crystal & symmetry & functional & calculated energy band gap [eV] \\
\hline
Ag2Se2Sr & R-3m, rhombohedral & rSCAN & 0.41 \\